DFT results

Compound & Space group & System & experiment & Theory & Result \\
\hline
Cs$_3$Ga$_{13}$As$_{10}$ & R$\bar{3}$ & - & - & HSE & theoretical energy gap 0.97 eV \\
KCuHfSe3 & Pnma & (100) surface & - & r²SCAN & ionization potential 2.38 eV \\
Ni5B3 & I4/mcm & - & - & r²SCAN & enthalpy of formation -0.25 eV atom⁻¹ \\
Lu$_6$V$_5$SiO$_{24}$ & I$\bar{4}$m2 & - & - & r2SCAN+U & D$_{calc}$ 6.26 g cm⁻³; energy relative to the most stable decomposition products 34 meV/atom \\
LiScRh$_4$Ga$_2$(12$\bar{3}$8) surface & R$\bar{3}$m & - & - & r²SCAN & surface energy σ 1.98 J/m2 \\
CaMgAsI & P3m1 & - & - & r2SCAN+rVV10 & modulus of elasticity in shear 18 GPa; Young's modulus 48 GPa \\
BiFeBr4 & P4/nnc & - & - & r²SCAN & D$_{calc}$ 4.74 g cm⁻³; energy relative to the most stable decomposition products 43 meV/atom; energy of cohesion 2.74 eV atom⁻¹ \\
NbV$_5$C$_3$ & C2/m & - & - & r²SCAN & D$_{calc}$ 6.10 g cm⁻³; energy relative to the most stable decomposition products 106 meV/atom; energy of cohesion 6.32 eV atom⁻¹; density of states at the Fermi level 0.65 per eV per atom \\
NiPt6Ga2 & C2/m & - & - & r²SCAN & volume per atom 14.6 Å^3/atom \\
Be10Ge3Te16 & P-43n & - & - & r2SCAN+rVV10 & net magnetic moment μ 0.00 μ_B/atom \\
CuAg$_5$Zn$_4$Al$_2$(001) surface & Pmm2 & - & - & the study of adsorption in HSE06+D4 (starting from r2SCAN's structures) & hydrogen adsorption energy E$_{ads}$ at the HSE06-D4 level -0.01 eV; CO adsorption energy (HSE06+D4) -0.67 eV; difference in adsorption energies (H minus CO) at the HSE06-D4 level 0.66 eV \\
Sc$_2$Ti$_2$N$_5$H & C2 & - & - & HSE & theoretical energy gap 1.84 eV \\
W$_2$OsN & P$\bar{6}$m2 & - & - & GGA-PBEsol & modulus of elasticity in shear 227 GPa; Young's modulus 571 GPa \\
LiBaAgSnS$_4$ & I$\bar{4}$ & - & - & r²SCAN & theoretical minimum direct energy gap 2.07 eV \\
MgNi28In8Ga3N8 & Pm & - & - & revTPSS & D$_{calc}$ 8.78 g cm⁻³; density of states at the Fermi level 0.33 per eV per atom \\
C14 FeBe$_2$ & - & - & density = 4.632 g/cm³ (X-ray density) & r²SCAN & D$_{calc}$ 4.74 g cm⁻³; energy relative to the most stable decomposition products -89 meV/atom; energy of cohesion 4.32 eV atom⁻¹; density of states at the Fermi level 0.27 per eV per atom \\